First-principles data

HSE06@PBE run on In₂GaSe₃, two-dimensional structure, uniaxially strained by +1% along a shortest lattice vector, transverse dimensions unchanged finished: CBM depth below vacuum = 3.93 eV